Simulation summary

We ran PBEsol on Co2IrNi (P4/mmm) and found that its enthalpy of formation is 0.0 eV per atom.
When cubic Ca6 Cd2 N1 (Fm-3m, #225) (biaxial ε_∥ = +1%, (111) plane) is calculated with r²SCAN, the lattice parameter a is 10.15 Å, the density ρ is 3.045 g/cc, the mean NN distance is 2.667 Å, the smallest first-neighbour distance of calcium is 2.408 Å, the maximum first-shell Ca–neighbour separation r_max is 2.408 Å and the strain perpendicular to the (111) plane is -0.509 %.
We ran PBEsol on trigonal RhC6N6H3 (P-31m, #162) (biaxial ε_∥ = -2.4%, (0001) plane) and found that its volume is 13 Å3/atom.
We ran mBEEF on orthorhombic Co4 Pt1 Rh3 (Pmm2, #25) and found that its DOS within ~0.2 eV of E_F is 0.877 states/eV per atom, its spin polarization near the Fermi level is -28.67 % and its highest spin magnetic moment among all atomic sites is 2.103 Bohr magnetons.
We ran LDA on trigonal H6 Li1 Mn1 Na2 (P-3m1, #164) and found that its enthalpy of formation is -0.2 eV per atom.
We ran MS-PBEl on tetragonal As4 Be1 Sn2 Zn1 (I-4, #82) (remark: doubtful: it includes the strain energy of another functional's geometry) and found that its enthalpy of formation is -0.2 eV per atom.
We ran r²SCAN on Mg2Zn5S5Se2 (Cm) and found that its theoretical bandgap is 2.6 eV.
When orthorhombic O1 Se1 (Ama2, #40) is calculated with LDA, the electron effective mass m* is 0.27 m₀.
When monoclinic Ba1 O6 Ta2 (C2/m, #12) is calculated with v2-sregTM, the hole effective mass (harmonic mean over directions) is 1.378 m₀.
We ran HSE12s+SOC on orthorhombic As3 In5 P1 Sb1 (Imm2, #44) and found that its theoretical bandgap is 0.2 eV.
We ran r²SCAN on orthorhombic Co1 Ir2 Ni3 Pd2 Si4 (Fmm2, #42) and found that its DOS within ~0.4 eV of E_F is 0.487 states/eV per atom.
When orthorhombic Ni5 Ru3 (Cmmm, #65) is calculated with r²SCAN, the DOS within ~0.2 eV of E_F is 1.478 states/eV per atom.
We ran r²SCAN on trigonal In4 N1 P2 Sb1 (P3m1, #156) (P3m1 ordered phase, 20% dissimilar pairs) and found that its lattice parameter a is 4.099 Å, its length of lattice vector c is 13.79 Å, its density ρ is 5.434 g/cc and its mean NN distance is 2.453 Å.
We ran r²SCAN on orthorhombic Cs2 Pb1 Si1 (Cmcm, #63) (remark: doubtful: it includes the strain energy of another functional's geometry) and found that its enthalpy of formation is 0.1 eV per atom.
When CaScIrPt (Amm2) is calculated with TM, the enthalpy of formation is -0.5 eV per atom.
We ran r²SCAN on hexagonal Al1 Ru9 (P-6m2, #187) (biaxial ε_∥ = -1.5%, (11-20) plane) and found that its lattice parameter a is 2.701 Å, its length of lattice vector c is 20.82 Å, its density ρ is 11.68 g/cc, its mean NN distance is 2.596 Å, its smallest first-neighbour distance of aluminum is 2.574 Å and its maximum first-shell Al–neighbour separation r_max is 2.753 Å.
We ran PBEsol+DMFT on tetragonal B1 Co1 Cu2 Mg1 (P4/mmm, #123) and found that its largest long-lived d-shell local moment in the paramagnetic state is 0.515 Bohr magnetons, its largest equal-time local magnetic moment of any d shell is 1.407 Bohr magnetons and its mass enhancement m*/m is 1.738.
When trigonal Nb1 O6 Si2 (P-31m, #162) (-0.75% strain applied along the [0001] axis) is calculated with SCAN+rVV10, the DOS within ~0.2 eV of E_F is 0.605 states/eV per atom, the strain-induced change in total energy is 0.249 meV atom⁻¹ and the applied uniaxial stress (σ > 0 for tension) is -2.553 GPa.
When cubic Hg3 Pb1 Te4 (P-43m, #215) is calculated with HSE06, the theoretical bandgap is 0.4 eV.
We ran PET-MAD-S 1.6 (machine-learned potential) on tetragonal Cl4 K1 La1 (P4/mmm, #123) and found that its B_0 is 30 GPa.
We ran TPSSh on monoclinic Ag1 C1 N1 O1 (P21/m, #11) and found that its theoretical bandgap is 4.0 eV.
When tetragonal Fe1 Pt5 Zn4 (P4/mmm, #123) is calculated with PET-OMat-S (machine-learned potential), the volume is 15 Å3/atom.
We ran BEEF-vdW on orthorhombic Bi1 O4 Ta1 (Cmc21, #36) and found that its hole effective mass (harmonic mean over directions) is 1.418 m₀.
When GeFe2O4 (Fd-3m) (-1% biaxial strain in the (111) plane) is calculated with r²SCAN, the lattice parameter a is 8.373 Å, the density ρ is 5.622 g/cc, the mean NN distance is 1.872 Å, the smallest first-neighbour distance of iron is 2.106 Å, the maximum first-shell Fe–neighbour separation r_max is 2.128 Å and the strain perpendicular to the (111) plane is 1.491 %. Experimentally, unstrained GeFe2O4 (spinel, Fd-3m) has a density of 5.55 g/cm³. Experimentally, unstrained GeFe2O4 (spinel, Fd-3m) has a = 8.411 Å.